Crystal & Space group & System & Theory & Remark & Result & measured \\
\hline
C$_2$H$_8$N$_6$NiS$_2$ & No. 14 & at 2 GPa & DD-r2SCANH & - & calculated VBM–CBM gap 4.7 eV & - \\
U$_2$Pt$_2$Sn & No. 127 & +4.5% shear strain between [100] and [001] & PBEsol & - & average nearest-neighbor distance 2.814 Å; shortest bond length from U to its first coordination sphere 2.773 Å; d$_{max}$ from U to its first coordination shell 3.030 Å & - \\
Fe$_3$Pd$_2$Ni & No. 74 & +0.8% biaxial strain in the (001) plane & r2SCAN & - & total magnetic moment per atom 1.8 μB/atom & - \\
Ta$_2$RhAuCo$_2$Cd$_2$ & No. 115 & +2% biaxial strain in the (110) plane & BEEF-vdW & - & total magnetic moment per atom 0.1 μB/atom & - \\
ordered Ba$_{0.25}$Sr$_{0.5}$Ca$_{0.25}$Te & No. 10 & - & optB88-vdW & - & harmonic average of the effective mass of holes over crystal directions 0.373 m₀ & - \\
GeAs$_2$Te$_4$ & No. 160 & R3m order with 30% unlike pairs & r2SCAN+rVV10 & - & theoretical density 6.238 g cm⁻³; average nearest-neighbor distance 2.859 Å; a 4.088 Å; cell parameter along the c axis 80.88 Å & GeAs2Te4 (trigonal, R-3m): density 6.26 g/cm³ (X-ray density) \\
Fe7Ni & Cmmm & +2.4% biaxial strain in the (001) plane & PBEsol & - & density of states N(E) averaged over approximately E$_F$ ± 0.2 eV 1.012 states/eV per atom; spin polarization ratio near the Fermi energy 14.44 %; maximum local spin moment 2.438 Bohr magnetons; ⟨σ$_∥$⟩ (tension positive) 7.797 GPa & - \\
ordered Hg$_{0.6}$Zn$_{0.4}$Se$_{0.2}$Te$_{0.1}$S$_{0.7}$ & No. 6 & - & HSE06 & - & calculated direct gap E$_g$,dir 0.158 eV & - \\
K$_3$SeO$_4$F & No. 215 & on the lattice of K3TeO4F & HSE06 & doubtful & harmonic average of the effective mass of holes over crystal directions 6.161 m₀ & - \\
Na$_2$IrF$_6$ & No. 162 & +0.5% biaxial strain in the (0001) plane & r2SCAN+rVV10 & - & total magnetic moment per atom 0.1 μB/atom & - \\
InAl3P3Sb & Pmm2 & - & LDA & doubtful & harmonic average of the effective mass of holes over crystal directions 0.255 m₀ & - \\
CaCuFeGe$_2$ & No. 119 & - & optB88-vdW & not the ground state & density of states N(E) averaged over approximately E$_F$ ± 0.2 eV 0.711 states/eV per atom; spin polarization ratio near the Fermi energy -27.92 %; maximum local spin moment 1.866 Bohr magnetons & - \\
Nb$_3$CrN$_4$ & No. 166 & - & LDA & doubtful & total magnetic moment per atom 0.2 μB/atom & - \\
Pb$_2$NiO$_3$F & No. 129 & - & LDA & doubtful: the cells may be in different spin or electronic states, so their differences needn't come from the stated change & density of states N(E) averaged over approximately E$_F$ ± 0.4 eV 0.372 states/eV per atom & - \\
NiAs-type BaO & P63/mmc & at 16 GPa & PBEsol & - & calculated direct gap E$_g$,dir 2.168 eV & BaO (NaCl type, Fm-3m) at ambient pressure: smallest direct gap 3.98 eV (single crystal, 2 K, direct gap at X point) \\
Ge$_2$H$_4$O$_2$SSe & No. 7 & at 2 GPa & HSE06+D3 & - & calculated direct gap E$_g$,dir 3.805 eV; harmonic average of the effective mass of holes over crystal directions 0.989 m₀ & - \\
Li2ZrF6 & P-31m & - & r2SCAN & - & G$_{VRH}$ 41.41 GPa; E$_{Hill}$ 102.7 GPa; C$_{11}$ 108.6 GPa; C$_{12}$ 33.16 GPa; C$_{13}$ 47.21 GPa & - \\
TiPbSe & No. 129 & - & BEEF-vdW & - & average volume per atom 23 Å3/atom & - \\
ordered RbSbTe$_{0.5}$Se$_{1.5}$ & No. 1 & - & B3LYP & - & calculated VBM–CBM gap 2.4 eV & - \\
TiMnRhGe & No. 216 & - & r2SCAN & - & C$_{44}$ 117.3 GPa; isotropic Poisson ratio (VRH) 0.277; longitudinal sound velocity v$_l$ (polycrystalline) 6.551 km/s; v$_t$ (polycrystal) 3.640 km/s; elastic-constant Debye temperature T$_D$ 511.9 K & - \\
Ti3Pt12Cu & P4/mmm & - & r2SCAN & - & bulk modulus 252 GPa & - \\
VFeCoGa & No. 131 & - & PBEsol & doubtful & energy relative to the ordered F$\bar{4}$3m structure -12.88 meV atom⁻¹ & - \\
Ta$_2$Al$_3$ & No. 63 & at 15 GPa & r2SCAN & - & a 2.758 Å; lattice constant b 25.14 Å; cell parameter along the c axis 4.321 Å; theoretical density 9.819 g cm⁻³; average nearest-neighbor distance 2.577 Å; shortest bond length from Ta to its first coordination sphere 2.668 Å & - \\
HfCuIn & No. 189 & - & SevenNet-0 (machine-learned potential) & doubtful: it relaxed to a cell whose proportions differ from the given one's by over 8% & bulk modulus 114 GPa & - \\